At the r²SCAN level, Ba1 Ce2 O6 Sr1 [Pmn21, No. 31] shows a K0 of 120 GPa.